Computed values

When Pb2ZrTiO6 [Pmm2] (started as Pm) is calculated with PW91 (remark: doubtful: it includes the strain energy of another functional's geometry), the relative energy vs. the Pmm2 polymorph is -0.18 meV/atom.